Formula & System & Method & Remark & E − E$_{polar}$ [meV per 8-atom cell] \\
\hline
single layer of NbOI$_{2}$-type NbOBr$_{2}$ & at +2% strain along the metal-oxygen chain axis with the other axis held, in a form with no polar shift, on the polar form's lattice & HSE06 on r2SCAN+rVV10 geometries & not checked against measurements & 230.76 \\